Simulation summary

orthorhombic SmCsSiS$_4$ (space group P2$_1$2$_1$2$_1$) by r²SCAN+rVV10 -> theoretical density 3.87 g/cm3, E$_{hull}$ (compound itself excluded from the hull) -53 meV per atom [measured: SmCsSiS4 (orthorhombic): density 3.814 g/cm³ (single crystal, X-ray density)]